Q: What does rev-vdW-DF2 give for the reaction Al(C2H5)(acac)* → Al(C2H5)* + acac* on Al/Cu-terminated θ-CuAl2(101) (acac: acetylacetonate)?
A: The TS Al···O distance (bond cleavage) is 2.67 Å, the rigid-slab imaginary frequency at the first-order saddle point, given as a positive number is 82 cm-1, the net Bader charge of the adsorbate at the transition state is -0.52 e and the zero-point energy correction to the forward activation energy is -0.04 eV.